{"formula": "Mn substituting for Ti at the (113) twin boundary in C54 TiSi2", "case": "one solute atom per 0.72 nm², with a the shortest axis and c the longest", "xc": "r²SCAN", "remark": "not checked against measurements", "ΔE_seg for the lowest-energy segregation site, bulk TiSi2 substitutional reference (negative = attractive) [eV]": -0.98}